Y6 Zn5 (Immm) | DFT-r2SCAN | saturation magnetic polarisation Js: 0.015 T | spin polarization at the Fermi level: 8 %